First-principles data

HSE12s+SOC gives HfNb3C2P2 (P3m1) a density of states within about 0.2 eV of the Fermi level of 0.217 states/eV per atom. r²SCAN predicts that NbB3 (R-3m) has a density of states within about 0.2 eV of the Fermi level of 0.089 states/eV per atom. BEEF-vdW predicts that FeNi$_4$Zn$_3$ (P4/mmm) (+2% biaxial strain in the (001) plane, other dimensions held) has a density of states within about 0.2 eV of the Fermi level of 0.591 states/eV per atom, a spin polarisation near the Fermi level of -43.45 %, a largest spin moment on one atom of 2.859 μB, an energy relative to the unstrained cell of 7.831 meV/atom and a mean in-plane stress, positive in tension of 5.251 GPa. MS-B86bl predicts that TiTaMoIr (F-43m) has a density of states within about 0.2 eV of the Fermi level of 0.266 states/eV per atom and a mean Fermi velocity of 4.313 10⁵ m/s. GGA-PBEsol gives Be$_4$RuGe (F$\bar{4}$3m) a density of states within about 0.2 eV of the Fermi level of 0.150 states/eV per atom, a shear modulus (Hill average) of 76.86 GPa, a Young's modulus (Hill average) of 200.6 GPa, an elastic constant C11 of 354.2 GPa, an elastic constant C12 of 79.97 GPa and an elastic constant C44 of 51.10 GPa. SCAN gives Cu$_2$Ni$_3$Sn$_2$ (C2/m) (at 6 GPa) a density of states within about 0.2 eV of the Fermi level of 0.537 states/eV per atom. rev-vdW-DF2 predicts that HfZrTaSe6 (P3m1) (-0.5% biaxial strain in the (0001) plane) has a density of states within about 0.2 eV of the Fermi level of 0.336 states/eV per atom, an energy relative to the unstrained cell of 0.516 meV/atom and a mean in-plane stress, positive in tension of -0.656 GPa. r²SCAN predicts that MgLaAgSn$_2$ (I$\bar{4}$m2) has a density of states within about 0.2 eV of the Fermi level of 0.559 states/eV per atom.